Computed values

| crystal | symmetry | theory | surface formation energy [J/m2] |
|---|---|---|---|
| lacunar spinel Mo4AlS8(100) surface | No. 216 | PBEsol | 0.52 |